* MnPSe3 [R-3]: r2SCAN meta-GGA mean field temperature 144 K
* CrMn2ZnN [P4/mmm]: r2SCAN with spin–orbit coupling orbital moments (spins along c, Cr) -0.017 μB, orbital moments (spins along c, Mn) 0.008 μB, orbital moments (spins along a, Cr) -0.015 μB, orbital moments (spins along a, Mn) 0.009 μB
* La3BeVS7 [P63]: r2SCAN with spin–orbit coupling orbital moments (spins along [−0.20 1 0], V) -0.022 μB
* monoclinic ZrO2 [P21/c], chlorine–strontium complex (Cl_O–Sr_Zr): r2SCAN meta-GGA (remark: the host may rearrange around Cl_O(+3); the host may rearrange around Sr_Zr(0)) binding energy (positive if they attract) (Cl_O(+3) + Sr_Zr(0) → Cl_O–Sr_Zr(+3)) 1.14 eV
* CsIrTeO6 [Imma]: r2SCAN shifted to the HSE06 gap direct absorption at 589 nm 44 per μm
* Pb2CdUO6 [P21/c], holes: r2SCAN with spin–orbit coupling highest power factor over relaxation time (900 K) 19 ×10¹⁰ W/(m K² s)
* Gd2CoGe2 [C2/m]: r2SCAN meta-GGA states at the Fermi level per eV per atom of its element (Gd 5d) 0.52, states at the Fermi level per eV per atom of its element (Gd 4f) 0.020, states at the Fermi level per eV per atom of its element (Co 3d) 1.05, states at the Fermi level per eV per atom of its element (Ge 4s) 0.013, states at the Fermi level per eV per atom of its element (Ge 4p) 0.21
* Li4TaNb3O12 [R3], Tm on Li's site, site 3a at 0 0 0.5, in the growth that favours it most: r2SCAN with HSE06 band edges (remark: further charges may be stable) formation energy with Fermi level in mid gap -1.69 eV